Simulation summary

HSE gives Ti_Zr in monoclinic ZrO2 in P21/c (charge -1, spin 1/2, about C1 symmetry, nucleus: Zr with 7 O at 2.08 to 2.27 Å, 3.45 Å from the atom with the most spin) (remark: hardly checked against measurements for such a metal; the isotropic part is numerically unsure by about 3 MHz; the isotropic part lacks core polarization) a smallest-magnitude principal value of the ⁹¹Zr hyperfine tensor of -2.56 MHz, an intermediate-magnitude principal value of the ⁹¹Zr hyperfine tensor of -2.96 MHz and a zirconium-91 principal hyperfine coupling (largest in magnitude) of -3.22 MHz.
HSE predicts that a Zr_Si-P_Si pair in quartz (SiO2) in P3221 (charge 0, spin 1/2, about C1 symmetry, nucleus: Zr with 5 O at 1.92 to 2.76 Å, part of the defect, 3.15 Å from the atom with the most spin) (remark: this charge is never the stable one; the isotropic part is numerically unsure by about 3 MHz; the isotropic part lacks core polarization) has a smallest-magnitude principal value of the ⁹¹Zr hyperfine tensor of -1.53 MHz, an intermediate-magnitude principal value of the ⁹¹Zr hyperfine tensor of -2.14 MHz and a zirconium-91 principal hyperfine coupling (largest in magnitude) of -2.54 MHz.
HSE predicts that a Zr_Hf-C_O pair in baddeleyite-type HfO2 (charge +1, spin 1/2, on the O site with 3 Hf at a mean 2.08 Å, about C1 symmetry, nucleus: Zr with 6 O at 2.08 to 2.22 Å and 1 C at 2.14 Å, part of the defect, 2.14 Å from the atom with the most spin) (remark: the isotropic part is numerically unsure by about 3 MHz; the isotropic part lacks core polarization) has a smallest-magnitude principal value of the ⁹¹Zr hyperfine tensor of -0.88 MHz, an intermediate-magnitude principal value of the ⁹¹Zr hyperfine tensor of -2.60 MHz and a zirconium-91 principal hyperfine coupling (largest in magnitude) of -8.56 MHz.
HSE predicts that Sr on Hf's site next to a vacancy of O in HfZrO4 in Pc (polar orthorhombic phase, Hf and Zr in alternate (001) planes, charge +1, spin 1/2, on the O site with 2 Hf and 1 Zr at a mean 2.11 Å, about C1 symmetry, nucleus: Zr with 7 O at 2.06 to 2.29 Å, 2.09 Å from the atom with the most spin) (remark: this charge is never the stable one; the isotropic part is numerically unsure by about 3 MHz; the isotropic part lacks core polarization) has a smallest-magnitude principal value of the ⁹¹Zr hyperfine tensor of 12.2 MHz, an intermediate-magnitude principal value of the ⁹¹Zr hyperfine tensor of 12.8 MHz and a zirconium-91 principal hyperfine coupling (largest in magnitude) of 14.1 MHz.
HSE predicts that a V_Zr-P_Si pair in zircon (ZrSiO4) (charge 0, spin 1/2, about C1 symmetry, nucleus: Zr with 8 O at 2.12 to 2.28 Å, 4.22 Å from the atom with the most spin) (remark: this charge is never the stable one; the isotropic part is numerically unsure by about 3 MHz; the isotropic part lacks core polarization) has a smallest-magnitude principal value of the ⁹¹Zr hyperfine tensor of 0.53 MHz, an intermediate-magnitude principal value of the ⁹¹Zr hyperfine tensor of 0.83 MHz and a zirconium-91 principal hyperfine coupling (largest in magnitude) of 1.10 MHz.